Computed values

formula  case  theory  remark  reactant-complex free energy at 25 °C, referenced to the free reactants [kJ mol⁻¹]  Gibbs free energy of the first intermediate (bond intact, new non-water ligand on the metal) relative to the separated reactants at 25 °C [kJ mol⁻¹]  ΔG‡ of TS2 (Ta–O bond making with H transfer, 25 °C) measured from the separated reactants [kJ mol⁻¹]  ΔG(IM2) relative to isolated reactants (bond unbroken, new metal-bound group other than H₂O, T = 25 °C) [kJ mol⁻¹]  ΔG(TS3, Ta–O cleavage) vs. separated reactants at 25 °C [kJ mol⁻¹]  free energy of the product complex with respect to the isolated reactants at 25 °C [kJ mol⁻¹]
H3PO4-induced splitting of TaO(OH)2-OTaO(OH)2 (Ta2O5 model cluster) at its Ta–O bond under aqueous conditions  1 further explicit water, etchant at 1 mol/L, a path on which the metal first binds the new group  PBE0-D3(BJ)/SMD//B3LYP-D4  this method missed its lab check; includes the metal's uptake of water; the metal may hold too few waters; forms with a further bridge, which can be much lower, were left out  -36.6  -72.4  -63.9  -83.1  -25.8  -39.6